Calculated properties

Task: estimate the r²SCAN+U result for Bi₂CoO₅ (C2/c).
Answer: oxygen 2p occupation number per atom 5.0 and mean energy of the filled oxygen 2p states measured from the valence band edge -3.08 eV

Task: estimate the r²SCAN+U result for hexagonal SrMnO₃ (P6₃/mmc).
Answer: manganese 3d occupation number per atom 4.8, mean energy of the filled manganese 3d states measured from the valence band edge -3.91 eV, oxygen 2p occupation number per atom 5.1 and mean energy of the filled oxygen 2p states measured from the valence band edge -2.45 eV